Computed values

PET-MAD-S 1.6 (machine-learned potential) predicts that a N atom occupying a P lattice site (site 1 of 2) in Sc4P3Te (P63/mmc, hexagonal) (1 out of 18) has a substitution energy of 0.6 eV.

SCAN+rVV10 predicts that an I atom occupying a Te lattice site (site 1 of 6) in In3SbTe6 (P21/m, monoclinic) (1 out of 24) (remark: doubtful: it includes the strain energy of another functional's geometry) has a substitution energy of 0.0 eV.

DFT-PBEsol predicts that Br substituting for Se in MgCd5SeTe5 (Pm) (1 in 4) has a substitution energy of 0.5 eV.

DFT-PBEsol gives a Sb atom occupying a Bi lattice site in CaScBi2 (R-3m, rhombohedral) (1 out of 14) a substitution energy of -0.4 eV.

PET-OMat-S+D3(BJ) (machine-learned potential) predicts that an Y atom occupying a Sb lattice site in tetradymite-type Sb2SeTe2 (1 out of 14) has a substitution energy of -3.3 eV.

r²SCAN+SOC gives a Cd atom occupying an Al lattice site in NbNi2Al (P63/mmc, hexagonal) (1 out of 8) a substitution energy of 2.0 eV.

AM05 predicts that a Bi atom occupying a S lattice site in InS (Pnnm, orthorhombic) (1 out of 16) (remark: doubtful: it includes the strain energy of another functional's geometry) has a substitution energy of 2.2 eV.

optB88-vdW gives an Au atom occupying a Mg lattice site in MgYCu (Pbcm, orthorhombic) (1 out of 8) (remark: doubtful: it includes the strain energy of another functional's geometry) a substitution energy of -1.3 eV.

PET-OMat-S (machine-learned potential) gives a Zn atom occupying a Mg lattice site in MgGa2 (I4/mmm, tetragonal) (1 out of 9) a substitution energy of 0.3 eV.

SevenNet-0 (machine-learned potential) gives F substituting for N (site 6 of 6) in Hf4Zr3CN6 (Cm) (1 in 18) a substitution energy of 0.2 eV.

PET-MAD-S 1.6 (machine-learned potential) predicts that I substituting for Se in MgHg3Se4 (P-43m) (1 in 16) has a substitution energy of -0.2 eV.

MACE-MPA-0 (machine-learned potential) predicts that Sb substituting for Si in Ba2SiS4 (Ama2) (1 in 4) has a substitution energy of 1.9 eV.